{"formula": "HCl-modified Si(100) (0.8 HCl nm⁻² added to the bare p(2×2) buckled-dimer surface)", "case": "recoil ejection of Cl from the surface, kick along the outward normal to the Cl atom, which has 1 Cl-Si bond to the surface and is outermost, 1.18 nm² cell at 0 K, one trajectory after a recoil of 5.064 eV", "xc": "r²SCAN molecular dynamics", "rise in potential energy 10.14 fs into the simulation [eV]": 0.88, "rise in potential energy 22.36 fs into the simulation [eV]": 2.02, "rise in potential energy 35.56 fs into the simulation [eV]": 2.88, "rise in potential energy 53.16 fs into the simulation [eV]": 3.62, "rise in potential energy 75.16 fs into the simulation [eV]": 3.98}